First-principles data

MgCaSrP2 (Cmc21, no. 36) by diffusion Monte Carlo on cohesion (with LDA's fixed nodes, against r2SCAN) → change in cohesive energy on going from DFT to diffusion QMC -0.16 eV/atom
antifluorite dipotassium oxide (Fm-3m, no. 225) by diffusion Monte Carlo on cohesion (with LDA's fixed nodes, against r2SCAN) → change in cohesive energy on going from DFT to diffusion QMC -0.05 eV/atom
C6H12PN3 (R3m, no. 160) by diffusion Monte Carlo on cohesion (with LDA's fixed nodes, against r2SCAN) → change in cohesive energy on going from DFT to diffusion QMC 0.04 eV/atom
Al2SrSe4 (Cccm, no. 66) by diffusion Monte Carlo on cohesion (with LDA's fixed nodes, against r2SCAN) → change in cohesive energy on going from DFT to diffusion QMC 0.03 eV/atom
lithium telluride (P63/mmc, no. 194) by diffusion Monte Carlo on cohesion (with LDA's fixed nodes, against r2SCAN) → change in cohesive energy on going from DFT to diffusion QMC 0.11 eV/atom
AsPO5 (P212121, no. 19) by diffusion Monte Carlo on cohesion (with LDA's fixed nodes, against r2SCAN) → change in cohesive energy on going from DFT to diffusion QMC 0.04 eV/atom
Ba2CaB6O12 (R-3) by diffusion Monte Carlo on cohesion (with LDA's fixed nodes, against r2SCAN) → change in cohesive energy on going from DFT to diffusion QMC -0.08 eV/atom
AlSiCN (P3m1, no. 156) by diffusion Monte Carlo on cohesion (with LDA's fixed nodes, against r2SCAN) → change in cohesive energy on going from DFT to diffusion QMC 0.04 eV/atom